First-principles data

| Crystal | Space group | System | Theory | Result |
|---|---|---|---|---|
| half-Heusler MgCuSb | - | - | HSE06 hybrid DFT | calculated E_gap 0.00 eV |
| CaV2O4 | Fddd | - | r2SCAN+U | mass density 4.07 g cm⁻³; energy relative to the most stable decomposition products 77 meV atom⁻¹ |
| Mn3Cu2As3 | I4/mmm | (114) face | r2SCAN meta-GGA | surface energy per unit area 0.81 J m⁻² |
| TiGe7O16 | P-4 | - | HSE06 hybrid DFT | volume per atom 17.3 Å³ per atom |
| Si6BAs | R3m | - | r2SCAN meta-GGA | modulus of elasticity in shear 77 GPa; E-modulus 184 GPa |
| NaCd13 | Fm-3c | - | r2SCAN meta-GGA | net magnetic moment μ 0.00 Bohr magnetons per atom |
| Ir7PtBi6Sb3S7 | R3 | - | r2SCAN+rVV10 | net magnetic moment μ 0.00 Bohr magnetons per atom |
| perovskite YGaO3 | - | - | HSE06 hybrid DFT | calculated smallest direct gap 5.82 eV |
| LuCo2Si2 | I4/mmm | - | a learned potential | energy of the lowest competing structure found in a search relative to this crystal (both relaxed with a machine-learning potential, not DFT) 77 meV atom⁻¹ |
| Cs4Na2Y2(O2)F10 | Immm | - | r2SCAN+rVV10 | volume per atom 18.6 Å³ per atom |
| LiHg2InTe4 | I-4 | temperature: 600, bands: hse06, carriers: holes, doping: 19 | AMSET without the carriers' screening of phonons (r2SCAN's bands fitted to HSE06's, with spin-orbit coupling) | Seebeck coefficient calculated with AMSET at 600 K and a hole concentration of 10¹⁹ cm⁻³ 371 μV/K; (S²σ)_max for hole doping (AMSET, T = 600 K) 9.4 μW/(cm K²); doping-optimised p-type AMSET power factor along the most favourable axis at 600 K 9.5 μW/(cm K²); ratio of the maximum p-type power factor along the best axis to the worst-axis power factor at the same carrier concentration (AMSET, 600 K) 1.0; dimensionless figure of merit at 600 K, optimized over hole concentration, for an assumed phonon thermal conductivity 0.41 |
| Y2BiS | R-3m | - | r2SCAN meta-GGA | net magnetic moment μ 0.00 Bohr magnetons per atom |
| Sn2OIF | Cccm | - | MS2 | calculated smallest direct gap 1.64 eV |
| Li5AgB6C6 | R-3m | - | r2SCAN meta-GGA | net magnetic moment μ 0.00 Bohr magnetons per atom |
| CuAgP4 | P21/c | - | DFT (PBEsol) | net magnetic moment μ 0.00 Bohr magnetons per atom |
| Ba2Pd2Au | Cmce | - | r2SCAN meta-GGA | modulus of elasticity in shear 16 GPa; E-modulus 44 GPa |